[PET-OMat-S (machine-learned potential)] MnCo2Ga3 in P4/mmm (remark: without LO-TO splitting): ω_max(Γ) = 246 1/cm
[PBEsol] ZnInGaSe3Te in P1, P1 order with 67% unlike pairs: CBM effective mass = 0.12 m₀
[HSE06] Ce3Pt4Ge2Si2 in Immm (remark: doubtful: the cells may be in different spin or electronic states, so their differences needn't come from the stated change): DOS near EF (about ±0.4 eV) = 0.462 states/eV per atom, spin polarisation near the Fermi level = 1.24 %
[r2SCAN+D3(BJ)-ATM] Ti₄N₂O₅ in I4cm, No. 108, lattice fixed to that of Zr₄N₂O₅: CBM effective mass = 4.80 m₀